According to LDA, zinc-blende-type AlN alloyed with Cr at a cation fraction of 8.33% (no applied stress, one SQS realization with cell contents Al44Cr4N48) (remark: not checked against measurements) has a unit-cell parameter a of 4.349 Å.

At the LDA level, charge-compensated Al/Ti co-doped polar orthorhombic ZrO2 (Pca2_1) with Al on 12.5% and Ti on 6.25% of cation sites and vacancies on 3.12% of O sites (no applied stress, one SQS realization with cell contents Zr26Al4Ti2O62) (remark: not checked against measurements) shows a unit-cell parameter a of 5.183 Å, a b-axis lattice constant of 4.953 Å and a c-axis lattice constant of 5.016 Å.

At the PBEsol level, zinc blende AlN with Er on 16.7% of the cation sites (stress-free, one quasi-random Al40Er8N48 cell) (remark: not checked against measurements) shows a unit-cell parameter a of 4.508 Å.

When NbSi2 (P6222) is measured, a = 4.79, c = 6.583 Å (hexagonal, powder, X-ray diffraction). At the PBEsol level, C40 NbSi2 (P6222) shows an a-axis lattice constant of 4.7688 Å and a c lattice constant of 6.5731 Å.

At the LDA level, 25% Zr-substituted polar orthorhombic HfO2 (Pca21) with layer-by-layer dopant filling of adjacent cation planes normal to b (Hf24Zr8O64 supercell, cell shape and volume relaxed to zero stress) shows a unit-cell parameter a of 5.190 Å, a b-axis lattice constant of 4.987 Å and a c-axis lattice constant of 5.005 Å.

According to PBEsol, polar orthorhombic (Pca21) ZrO2 ((011) film, biaxial in-plane strain of 0%) (remark: not checked against measurements) has a unit-cell parameter a of 5.257 Å, a b-axis lattice constant of 5.050 Å and a c-axis lattice constant of 5.070 Å.

At the r²SCAN level, orthorhombic YPdGa (No. 62) (lattice constants ordered as b < a < c) shows an a-axis lattice constant of 6.986 Å, a cell length b of 4.455 Å and a c lattice constant of 7.556 Å.

At the LDA level, Y-doped polar orthorhombic ZrO2 (Pca2₁) with Y on 12.5% of cation sites and charge-compensating vacancies on 3.12% of O sites ((001) film, +2% epitaxial strain, one Zr28Y4O62 SQS supercell) (remark: not checked against measurements; a more distorted form of the stress-free polar phase is lower) shows a unit-cell parameter a of 5.324 Å, a b-axis lattice constant of 5.157 Å and a c-axis lattice constant of 5.032 Å.

According to LDA, rocksalt-structured AlN with substitutional B at a cation fraction of 2.08% (no applied stress, one SQS realization with cell contents Al47BN48) (remark: not checked against measurements) has a unit-cell parameter a of 4.012 Å.

According to r2SCAN+rVV10, a cell of 16 MgO formula units in the NaCl structure with 1 Be substituting for Mg ((111) film clamped to the lattice of VN, space group Cm, pseudocubic axes a ≤ b ≤ c) (remark: not checked against measurements) has a cell parameter a of 4.132 Å, a b-axis length of 4.132 Å, a c lattice parameter of 4.144 Å, a V per formula unit of 17.67 Å³ and a maximum absolute deviation of the lattice angles α, β, γ from 90° of 1.2 deg.

At the r²SCAN level, Ca-doped wurtzite ZnO with Ca on 8.33% of cation sites ((0001) film, +2% epitaxial strain, one Zn44Ca4O48 SQS supercell) (remark: not checked against measurements) shows a unit-cell parameter a of 3.347 Å and a c-axis lattice constant of 5.095 Å.

At the r2SCAN+rVV10 level, h-BN-like AlN with 16.7% Cr substitution on the cation sublattice, layers constrained to be planar (no applied stress, one SQS realization with cell contents Al40Cr8N48) (remark: not checked against measurements; an electronic state is unsure) shows a unit-cell parameter a of 3.324 Å and a c-axis lattice constant of 4.122 Å.

According to r²SCAN, wurtzite Zn0.67Mg0.33O with Al on 8.33% of the cation sites and compensating vacancies on 4.17% of the cation sites (stress-free, one quasi-random Zn26Mg16Al4O48 cell) (remark: not checked against measurements) has a unit-cell parameter a of 3.236 Å and a c-axis lattice constant of 5.103 Å.

At the LDA level, anatase TiO2 with 1 Y for Ti and 1 F for O in 8 formula units (lowest arrangement found, stress-free, space group Cm, the ideal anatase cell's axes a ≤ b) (remark: not checked against measurements; functionals give different space groups) shows a cell parameter a of 3.744 Å, a b-axis length of 3.780 Å, a c lattice parameter of 9.952 Å, a V per formula unit of 35.21 Å³ and a maximum absolute deviation of the lattice angles α, β, γ from 90° of 0.7 deg.

At the r2SCAN+rVV10 level, Mg-doped wurtzite BeO with Mg on 8.33% of cation sites (no applied stress, one SQS realization with cell contents Be44Mg4O48) (remark: not checked against measurements) shows a unit-cell parameter a of 2.741 Å and a c-axis lattice constant of 4.413 Å.

At the r2SCAN+rVV10 level, polar orthorhombic ZrO2 (space group 29) with a cation-site Ti fraction of 6.25% ((001) film, +2% epitaxial strain, one Zr30Ti2O64 SQS supercell) (remark: not checked against measurements) shows a unit-cell parameter a of 5.370 Å, a b-axis lattice constant of 5.141 Å and a c-axis lattice constant of 5.020 Å.

According to r2SCAN+rVV10, La-doped wurtzite GaN with La on 8.33% of cation sites ((0001) film, +1% epitaxial strain, one Ga44La4N48 SQS supercell) (remark: not checked against measurements) has a unit-cell parameter a of 3.281 Å and a c-axis lattice constant of 5.217 Å.

Experimentally, BAs (F-43m) has a = 4.777 Å. At the RPBE level, cubic boron monoarsenide (BAs) (No. 216) shows an a-axis lattice constant of 4.839 Å.

At the r²SCAN level, orthorhombic SrNi5P3 (No. 63) (b > c > a) shows an a-axis lattice constant of 3.588 Å, a cell length b of 11.675 Å and a c lattice constant of 11.520 Å.

According to LDA, rutile-phase TiO2 ((101) film strained 50% of the way to the lattice of MoO2, space group P1, the ideal rutile cell's axes) (remark: not checked against measurements; its symmetry isn't settled) has a cell parameter a of 4.564 Å, a b-axis length of 4.683 Å, a c lattice parameter of 2.904 Å, a V per formula unit of 31.02 Å³ and a maximum absolute deviation of the lattice angles α, β, γ from 90° of 1.6 deg.

At the PBEsol level, cubic rocksalt (B1) AlN with magnesium and hafnium substituting 8.33% and 8.33% of the cations, respectively (no applied stress, one SQS realization with cell contents Al40Mg4Hf4N48) (remark: not checked against measurements) shows a unit-cell parameter a of 4.126 Å.

At the PBEsol level, zinc-blende-type AlN alloyed with Dy at a cation fraction of 16.7% (no applied stress, one SQS realization with cell contents Al40Dy8N48) (remark: not checked against measurements) shows a unit-cell parameter a of 4.516 Å.

According to r²SCAN, Si-doped wurtzite AlN with Si on 18.8% of cation sites and charge-compensating vacancies on 6.25% of cation sites (no applied stress, one SQS realization with cell contents Al36Si9N48) (remark: not checked against measurements) has a unit-cell parameter a of 3.079 Å and a c-axis lattice constant of 4.948 Å.

According to r2SCAN+rVV10, rutile-phase TiO2 containing 2 Al in place of Ti and 1 vacant O site per 16 formula units ((110) epilayer, +1% biaxial strain, most stable atomic arrangement identified, sp. gr. Cm, ideal rutile crystal axes chosen so that a ≤ b) (remark: not checked against measurements; the rutile cell can't hold a distortion that may lower it; for one orientation of the dopants) has a cell parameter a of 4.579 Å, a b-axis length of 4.579 Å, a c lattice parameter of 2.970 Å, a V per formula unit of 31.13 Å³ and a maximum absolute deviation of the lattice angles α, β, γ from 90° of 0.2 deg.

According to HSE06, wurtzite GaN with Ca on 16.7% of the cation sites and Hf on 16.7% of the cation sites (stress-free, one quasi-random Ga32Ca8Hf8N48 cell) (remark: not checked against measurements) has a unit-cell parameter a of 3.357 Å and a c-axis lattice constant of 5.299 Å.

At the PBEsol level, rutile-phase TiO2 ((101) film strained 50% of the way to the lattice of RhO2, space group P21/c, the ideal rutile cell's axes) (remark: not checked against measurements) shows a cell parameter a of 4.600 Å, a b-axis length of 4.530 Å, a c lattice parameter of 2.945 Å, a V per formula unit of 30.69 Å³ and a maximum absolute deviation of the lattice angles α, β, γ from 90° of 0.5 deg.

According to LDA, Mg-substituted wurtzite ZnO (25% of all cation sites) with substitution limited to every second c-plane cation layer (Zn36Mg12O48 supercell, cell shape and volume relaxed to zero stress) (remark: not checked against measurements) has a unit-cell parameter a of 3.203 Å and a c-axis lattice constant of 5.120 Å.

At the HSE06 level, Hf0.5Zr0.5O2:(La,W) in the polar Pca2₁ phase, on 12.5% and 6.25% of cation sites respectively (no applied stress, one SQS realization with cell contents Hf13Zr13La4W2O64) (remark: not checked against measurements) shows a unit-cell parameter a of 5.376 Å, a b-axis lattice constant of 5.118 Å and a c-axis lattice constant of 5.159 Å.

According to r2SCAN+rVV10, Be/O co-substituted zinc-blende GaN with cation-site Be and anion-site O fractions of 8.33% and 8.33% respectively (no applied stress, one SQS realization with cell contents Ga44Be4N44O4) (remark: not checked against measurements) has a unit-cell parameter a of 4.448 Å.

In experiments on Al3Zr (I4/mmm), a = 4.013, c = 17.32 Å (D0_23 type). At the PBEsol level, D023 zirconium trialuminide (Strukturbericht D0_23) shows an a-axis lattice constant of 3.9855 Å and a c lattice constant of 17.174 Å.

According to LDA, wurtzite AlN with Ca on 16.7% of the cation sites and Zr on 16.7% of the cation sites ((0001) film at +3% biaxial strain, one quasi-random Al32Ca8Zr8N48 cell) (remark: not checked against measurements) has a unit-cell parameter a of 3.384 Å and a c-axis lattice constant of 4.891 Å.

At the r²SCAN level, rocksalt-structured Ga0.75Sc0.25N with substitutional Al at a cation fraction of 16.7% (no applied stress, one SQS realization with cell contents Ga28Sc12Al8N48) shows a unit-cell parameter a of 4.272 Å.